Simulation summary

r²SCAN-D4//ωB97X-D3(BJ) predicts that the gas-phase protolysis Pt(CH3)2(cod) + HCOOH → Pt(HCOO)(CH3)(cod) + CH4 (cod: 1,5-cyclooctadiene) (remark: the same calculation in ωB97M-V missed its lab check on transition metals' reaction enthalpies) has a reaction enthalpy at 298 K of -74.9 kJ/mol. optB88-vdW//rev-vdW-DF2 predicts that an adlayer of CH3CH(CH3)O on Al-terminated γ-TiAl(110) (1.37 nm² cell) (remark: not checked against measurements; the surface itself rearranges; may be far too high, as forms that rebuild the surface were set aside) has a mean formation energy per adsorbate (7.3 per nm², against CH4(g), H2O(g) and H2(g)) of 1.47 eV. HSE06//r²SCAN+rVV10 gives the reaction HF(g) → HF(surface, split or whole) on HF-covered hydroxylated α-Al2O3(0001) (bridging OH 15.3 nm⁻², HF 2.9 nm⁻²) (1.37 nm² cell) (remark: not checked against measurements; a rebuilt layer, which a real surface needn't reach) a mean reaction energy (from zero up to this coverage) of -1.20 eV and a mean reaction energy (from 1.5 per nm² up to this coverage) of -1.20 eV. PBEsol gives S at the (10-12)[1-210] symmetric tilt grain boundary in hcp Ru (1.46 solute atoms per nm²) (remark: the same calculation in r2SCAN missed its lab check) a segregation energy from its most stable site in bulk Ru (negative if bound) (most stable site) of -1.52 eV. r²SCAN gives a Ga atom (neighbours O at 1.80, 1.82, 1.88 and 1.89 Å; nearest metal Ga at 2.98 Å; 4.26 Å from the defect) at an O vacancy (charge +1; the missing O was bonded to 3 Ga; nearest metals Ga at 1.6 Å, Ga at 1.9 Å, Ga at 2.2 Å, Zn at 3.4 Å and Ga at 3.5 Å) in amorphous Ga-Zn oxide (Ga:Zn = 2:1) (remark: a learned potential made the glass; this form is never the stable one in HSE06) a net s spin on the atom (in its PAW sphere) of 0.001 electrons, a net p spin on the atom (in its PAW sphere) of 0.002 electrons and a net d spin on the atom (in its PAW sphere) of 0.001 electrons. r²SCAN + dilute-defect thermodynamics predicts that a Si vacancy in RuSi (ruthenium silicide) (space group Pm-3m) (remark: not checked against measurements; may not be converged with the cell's size) has an effective formation energy at low temperature (stoichiometric crystal) of 0.37 eV. a collision-limit estimate on ωB97M-V//PBE0-D3(BJ) with Lindemann falloff gives the gas-phase reaction SiH3OCH3 → SiH3O + CH3 (remark: not checked against measurements) a log10 of an upper bound on the rate constant in s⁻¹ (300 °C, in 100 Pa of N2) of -17.4. ωB97M-V/SMD//B3LYP-D4 with no outer waters gives the monocation [Cu(C3H3O4)(H2O)4]⁺ in water solution (square pyramidal, doublet, ligand bound by 1 carboxyl O, protonated at carboxyl O; ligand, in any protonation state: malonate) a HOMO energy of -10.734 eV, a LUMO energy (may be a diffuse state) of -0.989 eV, a continuum solvation energy of -330.5 kJ/mol and a dipole moment (about the center of mass) of 11.31 D.